First-principles data

| formula | symmetry | theory | result |
|---|---|---|---|
| AsNi5 | C2/m | DFT (r2SCAN) | log moment slope with log volume 4.84; hydrostatic bulk modulus 195 GPa |
| CrHfNaO4 | Imma | r2SCAN+U | calculated least direct gap 3.19 eV; calculated band gap with spin-orbit coupling 3.15 eV |
| Al8Sc3Zr | R3m | DFT (r2SCAN) | permittivity at 633 nm (ε1) 0.62; permittivity at 633 nm (ε2) 37 |
| Br4Cl2CrRb2 | Cmme | r2SCAN+U+rVV10 | nearest neighbours (Cr–Cl) 2.35 Å; nearest neighbours (Cr–Br) 2.47 Å; nearest neighbours (Rb–Cl) 3.39 Å |